First-principles data

At the DFT-LDA level, substitutional Sb on the Pb site (Sb_{Pb}) (4-fold site) in ZnPbSSe (space group P3m1) (substituted fraction x = 1/8) (remark: doubtful: the moment doesn't fit the electron count, so bands are partly filled on this k-mesh) shows a total magnetic moment per cell of 0.502 μB and a largest on-site spin moment of 0.086 μB.
At the WC level, substitutional Bi on the Sn site (Bi_{Sn}) in ordered Sn0.5Si0.5O2 (space group Cmmm) (substituted fraction x = 1/4) (remark: doubtful) shows a calculated largest eigenvalue gap in the neighborhood of the Fermi level of 0.999 eV.
According to GGA-PBE, an AlBAs2(11-20) slab (space group R3m) (13.0 Å slab) has an EA of 4.51 eV.
According to PBE0@PBE, a freestanding sheet of AlCl3 (space group C2/m) (1L) has a calculated band gap Eg of 7.86 eV.
At the GGA-PBEsol level, VWSi4 (space group C2/m) shows a lowest zone-centre optic mode frequency (negative when imaginary) of 200.3 1/cm.
According to HSE06@PBE, the (100) surface of Cd2ZnSSe2 (space group I-4m2) (6.3 Å film) has an ionization potential (IP) of 6.25 eV.
According to r²SCAN, a GaAlIn4As6(010) slab (space group Cm) (12.6 Å slab) has a γ_surf of 0.60 J m⁻².
According to r²SCAN, the neutral As vacancy (V_{As}) in Al3As2Sb (space group I-4m2) (30-atom supercell, referenced to the pure elements) has a defect formation energy of 4.54 eV.
At the DFT-LDA level, a rutile VO2(100) slab (space group P42/mnm) (11.5 Å slab) shows a density of electronic states g(E) within roughly 0.2 eV on either side of the Fermi level of 0.532 states/eV per atom, a near-EF spin polarization of 71.49 % and a largest on-site spin moment of 1.218 μB.
At the MACE-MPA-0 (machine-learned potential) level, substitutional Zr on the Hf site (Zr_{Hf}) in rock-salt HfC (space group Fm-3m) (substituted fraction x = 1/16) shows an energy of substitution of 0.35 eV.
According to HSE06@PBE, an α-Ga2O3(0001) slab (space group R-3c) (13.5 Å slab) has a calculated band gap Eg of 4.53 eV. Experimentally, bulk Ga2O3 (α, corundum, R-3c) has a band gap of 5.1 eV.
At the GGA-PBEsol level, ordered PdTe0.25Se0.75S (space group P1) shows a ΔEf of -0.29 eV per atom.